First-principles data

According to hybrid DFT (HSE06), SrAgCuZn in R3m, rhombohedral has an electronic DOS in a window of about ±0.2 eV centered on the Fermi energy of 0.395 states/eV per atom and an average Fermi velocity of 8.544 10⁵ m/s.
According to DFT (LDA), Ti<sub>4</sub>AuCu in P4/mmm, tetragonal has an electronic DOS in a window of about ±0.2 eV centered on the Fermi energy of 0.633 states/eV per atom.
According to DFT-PBEsol, orthorhombic nickel monogermanide (-2% uniaxial strain parallel to [001]) has an electronic DOS in a window of about ±0.2 eV centered on the Fermi energy of 0.278 states/eV per atom, a ΔE vs. the undeformed cell of 1.887 meV atom⁻¹ and a uniaxial stress (tension positive) of -2.375 GPa.
According to hybrid DFT (HSE06), Ti2MoAlN2 in Imm2 (at 4 GPa) has an electronic DOS in a window of about ±0.2 eV centered on the Fermi energy of 0.390 states/eV per atom.
According to DFT-PBEsol, La<sub>2</sub>ZnSi in Amm2, orthorhombic has an electronic DOS in a window of about ±0.2 eV centered on the Fermi energy of 0.844 states/eV per atom, an average Fermi velocity of 2.365 10⁵ m/s, a directionally averaged bare plasma frequency of 2.398 eV, a bulk resistivity × MFP, directional mean of 29.71 10⁻¹⁶ Ω m², an arithmetic mean of the Voigt and Reuss shear moduli of 14.37 GPa and a VRH Young's modulus of 39.71 GPa.
At the LDA+SOC level, ScHfCu<sub>4</sub> in P4/mmm, tetragonal (in the ScHfAu<sub>4</sub> lattice) shows an electronic DOS in a window of about ±0.2 eV centered on the Fermi energy of 0.474 states/eV per atom.
At the hybrid DFT (HSE06) level, Sn<sub>2</sub>Cd<sub>2</sub>SeTe<sub>3</sub> in R3m, rhombohedral shows an electronic DOS in a window of about ±0.2 eV centered on the Fermi energy of 0.102 states/eV per atom.
At the DFT (r2SCAN) level, NbPt in Pmma, orthorhombic shows an electronic DOS in a window of about ±0.2 eV centered on the Fermi energy of 0.824 states/eV per atom, an average Fermi velocity of 4.219 10⁵ m/s, an arithmetic mean of the Voigt and Reuss shear moduli of 109.5 GPa, a VRH Young's modulus of 286.2 GPa, a ν (Hill average) of 0.307 and a longitudinal sound speed in the polycrystalline material of 5.166 km/s.
According to MS-PBEl, In<sub>2</sub>Au<sub>3</sub>As<sub>5</sub> in R3m, rhombohedral has an electronic DOS in a window of about ±0.2 eV centered on the Fermi energy of 0.538 states/eV per atom.
According to MS0, ScHf<sub>4</sub>Cu in P4/mmm, tetragonal has an electronic DOS in a window of about ±0.2 eV centered on the Fermi energy of 1.089 states/eV per atom.
According to MS-PBEl, Mg<sub>2</sub>AgAl in P6<sub>3</sub>/mmc, hexagonal (in the Mg<sub>2</sub>PdAl lattice) has an electronic DOS in a window of about ±0.2 eV centered on the Fermi energy of 0.272 states/eV per atom.
According to r2SCAN+rVV10, Ni3Sn-type Sc<sub>3</sub>In has an electronic DOS in a window of about ±0.2 eV centered on the Fermi energy of 1.761 states/eV per atom.